Computed values

NbN [P-6m2], neutral N vacancy, rich limits set by the pure elements or spontaneous vacancies, ignoring other compounds
functional: RPBE on r2SCAN geometries
remark: not checked against measurements
formation energy under Nb-rich conditions: 1.82 eV
formation energy under N-rich conditions: 3.73 eV

CHCHCCH adsorbed on the Rh (111) facet
functional: rev-vdW-DF2
remark: this method missed its lab check
formation energy (reference species: CH$_{4}$(g), H$_{2}$(g)): 3.82 eV

atomic H adsorbed on Al-terminated RuAl(100) precovered with 1.9 tmm per nm², 1.07 nm² cell, tmm: trimethylenemethane
functional: RPBE//rev-vdW-DF2
remark: the same calculation in rev-vdW-DF2 missed its lab check on clean surfaces
formation energy referenced to gas-phase H$_{2}$: -0.12 eV
adsorption energy penalty vs. the clean surface (positive = weaker binding): 0.04 eV

interstitial H near the interface of monoclinic HfO2(001) on amorphous SiO2, 1.5 Å into the amorphous SiO2 from interface 1, bonded to 1 O at charge +1, bonded to 1 Si at charge -1, Fermi level at the VBM of monoclinic HfO2, against H2 molecules
functional: HISS
remark: one site in one model; not checked against measurements
E$_{f}$ (q = +1): -4.11 eV
E$_{f}$ (q = -1): 5.34 eV

adsorbed Ti(CH$_{2}$)Cl$_{3}$ on Si-terminated C54-TiSi$_{2}$(111)
functional: RPBE//rev-vdW-DF2
remark: the same calculation in rev-vdW-DF2 missed its lab check
energy of formation from Ti(s), CH$_{4}$(g), HCl(g) and H$_{2}$(g): -2.26 eV

AlCl4 adsorbed on the Al/Co-terminated CoAl(110) surface
functional: RPBE//rev-vdW-DF2
remark: the same calculation in rev-vdW-DF2 missed its lab check; a bond is so stretched that an adsorbate may be little more than its pieces; some starts fell apart, so it may be short-lived
formation energy relative to Al(s), HCl(g) and H$_{2}$(g): -4.78 eV

F interstitial in amorphous Ga-Zn-O (Ga:Zn = 1:2), site of a threefold-coordinated fluoride anion at charge -1, F bound to Ga at 2.01 and 2.11 Å and Zn at 2.28 Å, E$_{F}$ at the bottom of the conduction band, ½F$_{2}$ reference
functional: DD-PBE0
remark: a learned potential made the glass; not checked against measurements; one site in one model
E$_{f}$ (q = -1): -3.38 eV

NH$_{2}$ on O/Ir(111) at an O precoverage of 7.8 atoms/nm², surface cell area 1.03 nm²
functional: RPBE//rev-vdW-DF2
remark: the same calculation in rev-vdW-DF2 missed its lab check on clean surfaces
formation energy (reference species: NH$_{3}$(g), H$_{2}$(g)): 0.97 eV
adsorption energy penalty vs. the clean surface (positive = weaker binding): 0.89 eV

one F atom replacing one O atom in amorphous In-Zn oxide (In:Zn atomic ratio 1:5), fourfold oxygen site, Zn–O bonds of 1.94, 1.94, 1.96 and 1.96 Å before substitution, ε$_{F}$ at the CBM, ½F$_{2}$ and ½O$_{2}$ as references
functional: HISS
remark: a learned potential made the glass; not checked against measurements; one site in one model; includes a lasting rearrangement of the glass
E$_{f}$ (q = +1): -0.40 eV
E$_{f}$ (q = -1): 0.35 eV

CH3CH(CH2)OH adsorbed on Ru(0001)
functional: rev-vdW-DF2
remark: this method missed its lab check
formation energy relative to CH$_{4}$(g), H$_{2}$O(g) and H$_{2}$(g): 1.60 eV

chlorine substituting for oxygen in amorphous indium gallium zinc oxide (In:Ga:Zn = 1:3:2), O site, originally CN = 3 with r(O–Ga) = 1.82, 1.88 Å and r(O–Zn) = 1.94 Å, E$_{C}$ − E$_{F}$ = 0, w.r.t. ½Cl$_{2}$ and ½O$_{2}$
functional: HSE06 (relaxed in HSE06)
remark: a learned potential made the glass; not checked against measurements; one site in one model; the ion has left its site, so it's more like an interstitial near a neutral vacancy
E$_{f}$ (q = -1): 2.91 eV

nitrogen substituting for oxygen in amorphous indium gallium zinc oxide (In:Ga:Zn = 2:1:3), on a fourfold O site with Zn (1.98, 2.08 Å) and In (2.17, 2.22 Å) neighbors in the pristine host, Fermi energy at the conduction band edge, with respect to ½N$_{2}$ and ½O$_{2}$
functional: HSE06 (relaxed in HSE06)
remark: a learned potential made the glass; not checked against measurements, and a related check on crystals missed; one site in one model
E$_{f}$ (q = +1): 5.82 eV
E$_{f}$ (q = 0): 4.88 eV
E$_{f}$ (q = -1): 4.13 eV

one N atom replacing one O atom in amorphous In-Zn oxide (In:Zn atomic ratio 1:3), oxygen position formerly bound to zinc at 1.93, 1.96 and 2.19 Å and indium at 2.17 Å, Fermi level at the bottom of the conduction band, relative to half a molecule each of N$_{2}$ and O$_{2}$
functional: HSE06
remark: a learned potential made the glass; not checked against measurements, and a related check on crystals missed; a single hole may be bound too weakly; one site in one model
E$_{f}$ (q = 0): 4.49 eV

nitrogen substituting for oxygen in amorphous indium gallium zinc oxide (In:Ga:Zn = 3:2:1), O site originally coordinated by Ga (1.82 Å), Zn (1.88 Å) and In (2.14 Å), E$_{F}$ at the CBM, referenced to ½N$_{2}$ and ½O$_{2}$
functional: DD-PBE0
remark: a learned potential made the glass; not checked against measurements, and a related check on crystals missed; a single hole may be bound too weakly; one site in one model
E$_{f}$ (q = 0): 4.48 eV

Al(dmap) adsorbed on Al-terminated θ-CuAl2(001) precovered with 2.7 dmap per nm², 1.83 nm² cell, dmap: 1-dimethylamino-2-propoxide
functional: rev-vdW-DF2
remark: this method missed its lab check on clean surfaces; the surface itself rearranges; the search may have missed a lower arrangement of the layer
formation energy E$_{f}$ with respect to solid aluminum and gaseous CH$_{4}$, H$_{2}$O, NH$_{3}$ and H$_{2}$: 4.39 eV

CH$_{3}$O* on PhEt-covered Mo(110) (1.7 PhEt nm⁻²), 1.75 nm² cell, PhEt: ethylbenzene
functional: rev-vdW-DF2
remark: this method missed its lab check on clean surfaces; the search may have missed a lower arrangement of the layer
formation energy relative to CH$_{4}$(g), H$_{2}$O(g) and H$_{2}$(g): -0.32 eV